Computed values

Compound	System	Functional	Result
the gas-phase reaction HfCpCl3 + SiH(OSiH3)3 → HfHCl3 + Si(OSiH3)3(cyclo[CHCHCHCHCH])	second reactant: a molecular model of a hydride; surface modeled: silica	ωB97X-D3(BJ)	Hf–H internuclear separation for the new bond in the first-listed product 1.83 Å; MBO(Hf–H) for the new bond in the first product 0.98; Hirshfeld charge of Hf in the first product 0.66 e; d(Si–C) of the new bond in the second product 1.87 Å; Mayer bond order of the new Si-C bond in the second product 0.98; Hirshfeld partial charge on Si at the reaction center of the second product 0.56 e
gaseous HfH3	name: hafnium trihydride	ωB97X-D3(BJ)	Hf–H distance (center to ligand) 1.874 Å; H–Hf–H valence angle 119 °
gaseous HfHCl2⁺	singlet, cation of: dichlorohydridohafnium	ωB97X-D3(BJ)	hafnium–hydrogen distance 1.795 Å; Hf–Cl distance (center to ligand) 2.242 Å; Cl–Hf–Cl valence angle 111 °; smallest Cl–Hf–H bond angle 102 °; widest angle at hafnium between Hf–Cl and Hf–H bonds 103 °
gas-phase ligand exchange Hf(N(CH3)2)4 + AlH3 → HfH(N(CH3)2)3 + AlH2(N(CH3)2)	-	ωB97X-D3(BJ)	Hf–H internuclear separation for the new bond in the first-listed product 1.90 Å; MBO(Hf–H) for the new bond in the first product 0.98; Hirshfeld charge of Hf in the first product 0.61 e; d(Al–N) of the new bond in the second product 1.77 Å; Mayer bond order of the new Al-N bond in the second product 1.20; Hirshfeld charge on Al in the second product 0.49 e
gas-phase reaction HfCl4 + SiH(OSiH3)3 → HfHCl3 + SiCl(OSiH3)3	second reactant: a molecular model of a hydride; surface modeled: silica	ωB97X-D3(BJ)	Hf–H internuclear separation for the new bond in the first-listed product 1.83 Å; MBO(Hf–H) for the new bond in the first product 0.98; Hirshfeld charge of Hf in the first product 0.66 e; d(Si–Cl) of the new bond in the second product 2.06 Å; Mayer bond order of the new Si-Cl bond in the second product 1.12; Hirshfeld partial charge on Si at the reaction center of the second product 0.57 e
gaseous HfHCl3⁺	doublet, cation of: trichlorohydridohafnium	ωB97X-D3(BJ)	hafnium–hydrogen distance 1.973 Å; shortest centre–ligand Hf–Cl bond distance 2.264 Å; longest Hf–Cl distance from the central atom to a ligand 2.365 Å; min ∠Cl-Hf-Cl 118 °; θ_max(Cl–Hf–Cl) 121 °; smallest Cl–Hf–H bond angle 49 °
gaseous HfH2Cl⁻	singlet, anion of: chlorodihydridohafnium	ωB97X-D3(BJ)	Hf–H distance (center to ligand) 1.941 Å; hafnium–chlorine distance 2.407 Å; Cl–Hf–H valence angle 134 °; H–Hf–H valence angle 92 °
gaseous HfHF3	name: trifluorohydridohafnium	ωB97X-D3(BJ)	hafnium–hydrogen distance 1.843 Å; Hf–F distance (center to ligand) 1.900 Å; F–Hf–F valence angle 112 °; F–Hf–H valence angle 107 °